{"formula": "double perovskite ReBa₂LiO₆", "sg": "Fm3̄m, #225", "case": "for T = 300 K", "xc": "DFT-r2SCAN", "phonon frequency at which cumulative κ_lat reaches 50% of the total [1/cm]": 63, "phonon frequency at which cumulative κ_lat reaches 90% of the total [1/cm]": 350}